Calculated properties

1. Al$_{9}$Mo$_{2}$Nb (Fmmm): GGA-PBEsol (remark: doubtful: the cell and its end members may not have kept one structure) formation energy referenced to the I4/mmm phases of NbAl$_{3}$ and MoAl$_{3}$ -6.964 meV atom⁻¹